formula; case; method; remark; FWHM at 0 K of the luminescence from electron capture by a centre of charge 0 [eV]
monoclinic HfO₂; Cr_Hf defect, μ_tot(q = 0) = 2 μB, μ_tot(q = -1) = 3 μB; DD-r2SCAN; such values missed their lab check; 0.63